Computed values

Crystal; Space group; System; Method; Remark; Result; expt.
S6 Ti1 Zr2; P-3m1; V_{Zr}⁰ defect, 36-atom supercell, referenced to the pure elements; LDA; doubtful: it includes the strain energy of another functional's geometry; formation energy 9.33 eV; -
hexagonal RhB(10-10) surface; -; film thickness 8.7 Å; r2SCAN+rVV10; -; near-Fermi-level density of states (DOS, window half-width ≈ 0.2 eV) 0.216 states/eV per atom; -
scheelite-type YVO4; I4_1/a; Au_{V} defect, 1 in every 4 substituted; r2SCAN; -; "lattice constant a 5.114 Å; length of lattice vector c 11.14 Å; average distance from the impurity site to the 4 nearest atoms 1.944 Å; change in average atomic volume 2.617 %"; -
Ag2 Au3 In2; P-1; -; PET-MAD-S 1.6 (machine-learned potential); -; bulk elastic modulus 81 GPa; -
Ag1 Ca1 Cu1 Si2(100) surface; I-4m2; film thickness 6.2 Å; PBEsol; -; specific surface energy 1.26 J m-2; -
β-B2O3; Cmc21; (010) surface, 6.9 Å film; PBEsol; -; specific surface energy 0.66 J m-2; B2O3 (phase not stated): mean surface energy 0.096 J/m² (solid)
Hf1 N7 Ti1 Zr5; Cm; P_{N} defect (site 2 of 7), 1 in every 21 substituted; r2SCAN; -; near-Fermi-level density of states (DOS, window half-width ≈ 0.4 eV) 0.344 states/eV per atom; -
At4 Ba4 Pb1; -; slab cut parallel to the (001) plane, slab thickness of about 11 Å, surface indexed in the ordered cell; r2SCAN; -; valence band maximum below the vacuum level 3.20 eV; -
Au1 Cu1 Zr1(11-20) surface; P-6m2; film thickness 8.9 Å; r2SCAN; -; WF 4.31 eV; -
Co1 Fe6; R-3m; -; r2SCAN; -; "near-Fermi-level density of states (DOS, window half-width ≈ 0.2 eV) 0.537 states/eV per atom; degree of spin polarisation around EF -47.49 %; highest spin moment of any atom 2.713 Bohr magnetons"; -
Fe1 Ta3 W2; P4/mmm; -; r2SCAN+rVV10; -; "near-Fermi-level density of states (DOS, window half-width ≈ 0.4 eV) 0.655 states/eV per atom; degree of spin polarisation around EF 19.21 %; highest spin moment of any atom 1.708 Bohr magnetons"; -
Ni7Zn3; C2/m; (010) surface, 7.2 Å film; HISS; doubtful: the cells may be in different spin or electronic states, so their differences needn't come from the stated change; magnetization M 0.60 μB/atom; -
tetragonal MnRh2Sb(100) surface; -; film thickness 6.1 Å; r2SCAN+rVV10; doubtful: it includes the strain energy of another functional's geometry; specific surface energy 1.79 J m-2; -
C2 Y3(11-20) surface; R-3m; film thickness 9.0 Å; SevenNet-l3i5 (machine-learned potential); -; specific surface energy 1.41 J m-2; -
Rb1 S2 Sc1; R3m; -; HSE06; -; calculated bandgap 2.92 eV; -
Mo8 Ta1 Ti3; Immm; Cr_{Mo} defect (next to 9 Mo, 2 Ta and 3 Ti), 1 in every 24 substituted; r2SCAN; -; "lattice constant a 4.439 Å; unit-cell parameter b 8.875 Å; length of lattice vector c 9.594 Å; average distance from the impurity site to the 14 nearest atoms 2.890 Å; change in average atomic volume -0.660 %"; -
Hg3 Mg1 Te6 Zn2; P3m1; Ga_{Hg} defect (site 1 of 3), 1 in every 9 substituted; HSE06; doubtful: it includes the strain energy of another functional's geometry; ΔE_sub 0.48 eV; -
HgTeCl; P-1; sheet, 2 layers; HSE06+D3; -; valence band maximum below the vacuum level 5.81 eV; -
Cs2 Se4 Tl1 V1; I-42m; Pb_{Tl} defect, 1 in every 4 substituted; AM05+U; -; "cell spin magnetic moment 1.001 Bohr magnetons; highest spin moment of any atom 1.048 Bohr magnetons"; -
O4 Ti1 Zn2; Imma; Ga_{Zn} defect (4-fold site), 1 in every 8 substituted; PBEsol+U; doubtful; "cell spin magnetic moment 0.496 Bohr magnetons; highest spin moment of any atom 0.336 Bohr magnetons"; -
Ag3 Al2 Au8; Cmmm; -; r2SCAN; -; near-Fermi-level density of states (DOS, window half-width ≈ 0.4 eV) 0.281 states/eV per atom; -
LaZnAs2; -; (100) film, about 8 Å thick (on the ordered crystal's own axes); PBEsol; -; near-Fermi-level density of states (DOS, window half-width ≈ 0.2 eV) 0.215 states/eV per atom; -
Cl5 Cs2 Ir1 O1(001) surface; Cmcm; film thickness 8.6 Å; SevenNet-0 (machine-learned potential); -; specific surface energy 0.07 J m-2; -
reidite (ZrSiO4); -; As_{O} defect, 1 in every 16 substituted; HSE06; -; "lattice constant a 4.847 Å; length of lattice vector c 10.76 Å; ⟨dNN⟩ at the dopant site 2.244 Å; change in average atomic volume 7.701 %"; -
orthorhombic antiperovskite Ba3SiO(001) surface; -; film thickness 3.7 Å; r2SCAN; -; specific surface energy 0.54 J m-2; -
In1 Sc1 Te2; R-3m; -; N12; doubtful: it includes the strain energy of another functional's geometry; ΔHf -0.72 eV/atom; -
O2 Si1; C2/m; As_{O} defect (site 8 of 8), 1 in every 24 substituted; PBEsol; -; calculated HOMO-LUMO gap 1.208 eV; -
MoCrAs3P; Cm; -; r2SCAN; -; calculated bandgap 0.00 eV; -
Mo3 Nb1 S7 Se1; Cm; -; r2SCAN+D3(BJ); -; "lattice constant a 25.19 Å; unit-cell parameter b 3.232 Å; length of lattice vector c 5.598 Å"; -
As1 Fe5; Cmmm; -; HSE12s; -; "near-Fermi-level density of states (DOS, window half-width ≈ 0.2 eV) 0.272 states/eV per atom; degree of spin polarisation around EF -30.85 %; highest spin moment of any atom 3.154 Bohr magnetons"; -
Ba3 In4 Sr2; P-3m1; Hf_{Sr} defect, 1 in every 8 substituted; r2SCAN; -; ΔE_sub 1.85 eV; -
ordered In0.2Ga0.8As0.2Sb0.8; Cm; V_{Ga}⁰ defect (site 2 of 4), supercell of 30 atoms; PBEsol0; -; highest spin moment of any atom 0.155 Bohr magnetons; -